Computed values

[GGA-PBEsol] CaSnSeTe in Pmm2: lowest optical phonon at the zone centre (negative if imaginary) = 36.91 cm⁻¹